DFT results

r2SCAN predicts that interstitial F diffusion in TiO2 (space group I4_1/amd) (anatase, 1+ charge state) (remark: At the highest saddle the closed shell isn't the lowest electronic state) has a migration barrier in the (0 0 1) plane of 2.72 eV and a three-dimensional diffusion barrier (upper limit) of 2.94 eV.
HSE06 predicts that Zn2MnPd2O8(100) (space group C2/m) (outermost layer Zn, subsurface 4 O, from the bulk band edges) has an electron affinity of 5.15 eV.